DFT results

Calculations on NiAl2 in P-3m1, No. 164 with RPBE yield an electronic density of states near the Fermi level (within about 0.2 eV) of 0.388 states/eV per atom and a Fermi-surface average of v_F of 6.273 10⁵ m/s.
With PBE, we obtain for CuAl2-type CrSb2 in I4/mcm, No. 140 (treated as non-magnetic) a unit-cell parameter a of 6.475 Å, a unit cell dimension c of 5.603 Å, a mass per unit volume of 8.355 g/cc and a mean nearest-neighbour distance of 2.805 Å. As measured, CrSb2 (loellingite, Pnnm) has a density of 7.25 g/cm³ (80 K).
Calculations on a sheet of Sb2Te3 (biaxial in-plane strain ε = +3%) with PBE+D3(BJ) yield an electron affinity χ of 4.60 eV.
Calculations on Sc2GeSiO7 in Cm with PBEsol yield a V/N of 11.9 A^3/atom.